Within transition-state theory on HSE06-D3(BJ)//r2SCAN+rVV10, the reaction O-H* + HfCp2Cl2 → O-Hf(C5H5)Cl2* + CpH (HfCp2Cl2 = dichlorobis(cyclopentadienyl)hafnium) at a full inhibitor layer of bis(dimethylamino)dimethylsilane (bound by SiMe2(NMe2)2 + H* → SiC4H12N* + C2H7N; 2.1 per nm²), less one molecule per cell, on amorphous SiO2 film surface with an areal OH density of 4.1/nm² (surface cell area 1.45 nm², p = 10 Pa) (remark: not checked against measurements; one patch of a glass that a learned potential made; the reference layer relaxed to a lower form; the slab has a lower form; with estimated vibrations) is found to have a log10 k_fwd (k_fwd in s⁻¹, adsorbed reactant) at 250 °C of -2.1.
the reaction Ir(EtCp)(chd)(g) + 69/2 N2O(g) → Ir(s) + 13 CO2(g) + 69/2 N2(g) + 17/2 H2O(g) (chd: 1,3-cyclohexadiene) was studied in ωB97M-V with measured sublimation enthalpies (remark: this method missed its lab check), where its reaction enthalpy at 298 K equals -106.72 eV.